When an erbium-on-silicon substitution in β-SiC (neutral charge state, 1 unpaired electron, defect concentration 1 × 10²⁰ cm⁻³) is calculated with r2SCAN + T-matrix and Boltzmann transport (remark: this method missed its lab check; leaves out scattering by the defect's spin or reorientation; may not be converged in the phonon mesh), the lattice thermal conductivity κL at room temperature for a boundary mean free path of 20 nm is 29.8 W/mK, the lattice thermal conductivity κL at room temperature for a boundary mean free path of 100 nm is 63.9 W/mK and the lattice thermal conductivity κL at room temperature for a boundary mean free path of 1000 nm is 95.2 W/mK. We ran HSE06 (partly with r2SCAN force constants) + T-matrix and Boltzmann transport on Pb on In's site in ZnInGaO4 (R3m) (ordered model, charge +1, no free-carrier scattering, 1e20 defects/cm³) (remark: the same calculation in r2SCAN missed its lab check on dopants that give free carriers; the defect's scattering is probably a little low; the real, disordered material conducts heat much less well) and found that its κ_lat perpendicular to c at room temperature is 24.4 W/mK and its lattice thermal conductivity along the c axis at room temperature is 16.0 W/mK.